crystal  system  functional  remark  result
amorphous gallium-zinc oxide (2:1 Ga:Zn)  Zn atom (bonded to 5 O at 1.99 to 2.17 Å), defect-free, melt-quenched sample 2  r2SCAN with semicore states  such values missed their lab check; a learned potential made the glass; the sign means little, as η is near 1  C_Q (e²qQ/h) of ⁶⁷Zn -15.6 MHz
an adlayer of CH on Mo(110)  1.12 nm² cell  optB88-vdW//rev-vdW-DF2  at best metastable in rev-vdW-DF2; lies above a mixture of thinner and denser layers in rev-vdW-DF2  average formation energy per adsorbate with respect to CH4 and H2 gases, 12.5 adsorbates/nm² 1.00 eV
hydroxylated (-111) surface of monoclinic HfO2 with 2.3 terminal and 2.3 bridging OH groups per nm²  I atom (in HfI2; bonded to Hf) of the adsorbed product of the step O-H* + O-HfI3* → (O)2HfI2* + HI (earlier: HfI4 binds at O-H and loses I as HI), adsorbed at an areal density of 0.76/nm²  r2SCAN on r2SCAN+rVV10 geometries  the product may have lower forms  ground-state QTAIM charge of I -0.59 e; QTAIM charge of I in the presence of the core hole, including the hole's charge 0.14 e; adsorbate Bader electron gain in the core-hole state (overstates charge transfer) 0.23
free pair of neutral neon and cesium atoms  most stable electronic state found, E = 0 for the dissociated atoms  scalar-relativistic LDA  not checked against measurements  pair potential V(r) at r = 2 Å 2.322 eV; pair potential V(r) at r = 2.2 Å 1.019 eV; pair potential V(r) at r = 2.4 Å 0.413 eV; pair potential V(r) at r = 2.6 Å 0.147 eV; pair potential V(r) at r = 2.8 Å 0.037 eV; pair potential V(r) at r = 3 Å -0.005 eV